DFT results

c-boron nitride (uniaxial strain ε = +1.2% along [111]) was studied in DFT (PBEsol), where its energy difference ΔE with respect to the unstrained lattice equals 2.475 meV/atom and its tension-positive uniaxial stress equals 11.35 GPa.
Within r²SCAN+rVV10, scheelite-type SrMoO4 (I41/a) (+1.5% biaxial strain in the (100) plane) is found to have an energy difference ΔE with respect to the unstrained lattice of 2.192 meV/atom and a mean biaxial stress (tension positive) of 1.612 GPa.
Mg2CdZn3Te6 (P3m1) (+1.6% (0001) biaxial strain) was studied in DFT (PBEsol), where its energy difference ΔE with respect to the unstrained lattice equals 3.752 meV/atom and its mean biaxial stress (tension positive) equals 1.204 GPa.
Within CHGNet 0.3.0 (machine-learned potential), Ti2AlN (P63/mmc) (+1% biaxial strain parallel to (0001), zero out-of-plane strain) is found to have an energy difference ΔE with respect to the unstrained lattice of 2.172 meV/atom and a mean biaxial stress (tension positive) of 2.579 GPa.
γ-CsPbI3 (Pnma) (-1.6% uniaxial strain along [100]) was studied in DFT (PBEsol), where its energy difference ΔE with respect to the unstrained lattice equals 0.336 meV/atom and its tension-positive uniaxial stress equals -0.161 GPa.
Bi4SOSe2Cl4 (Cm) (uniaxial strain ε = +1.5% along [001]) was studied in rVV10, where its energy difference ΔE with respect to the unstrained lattice equals 0.144 meV/atom and its tension-positive uniaxial stress equals 0.125 GPa.
alpha-quartz germanium dioxide (P3121) (uniaxial strain ε = +1.6% along [1-100]) was studied in MACE-MPA-0+D3(BJ) (machine-learned potential), where its energy difference ΔE with respect to the unstrained lattice equals 0.588 meV/atom and its tension-positive uniaxial stress equals 0.840 GPa.
LaLuNb2O8 (Cm) (+1% (001) biaxial strain) was studied in r²SCAN+rVV10, where its energy difference ΔE with respect to the unstrained lattice equals 2.089 meV/atom and its mean biaxial stress (tension positive) equals 2.507 GPa.